Calculated properties

(010)-oriented monoclinic Sr$_{2}$InNbO$_{6}$ surface (P2$_{1}$/c, no. 14), 8.6 Å film / HISS / calculated direct band gap: 4.721 eV
Mg2SSe (Pmmn), (010) surface, 5.3 Å film / GGA-PBEsol / calculated direct band gap: 2.474 eV
Pb5SnSe6 (Amm2), sheet, 1 layer / r2SCAN+rVV10 / calculated direct band gap: 1.508 eV
hexagonal NaBeP (P-6m2, no. 187) / r²SCAN / calculated direct band gap: 2.096 eV
(10-10)-oriented hexagonal BeZn$_{2}$STe$_{2}$ surface (P6$_{3}$mc, no. 186), 10.4 Å film / HSE12+SOC / calculated direct band gap: 2.479 eV
(100)-oriented tetragonal Na$_{3}$AuO$_{2}$ surface (P4$_{2}$/mnm, no. 136), 4.8 Å film / HSE / calculated direct band gap: 2.581 eV
(110)-oriented monoclinic AlNbO$_{4}$ surface (C2/c, no. 15), 8.6 Å film / HSEsol / calculated direct band gap: 3.921 eV
RbGaSbH (P3m1), (11-20) surface, 8.7 Å film / HSE / calculated direct band gap: 2.261 eV
(100)-oriented monoclinic CsSbF$_{4}$ surface (C2, no. 5), 15.1 Å film / GGA-PBEsol / calculated direct band gap: 4.327 eV
MgCdSSe (P3m1), (11-20) surface, 8.3 Å film / HSE12 / calculated direct band gap: 3.611 eV
MgYAlGe2 (P3m1), (11-20) surface, 8.5 Å film / HSE / calculated direct band gap: 0.735 eV
(001)-oriented orthorhombic Ca$_{3}$TaN$_{3}$ surface (Cmcm, no. 63), 12.7 Å film / HISS / calculated direct band gap: 0.793 eV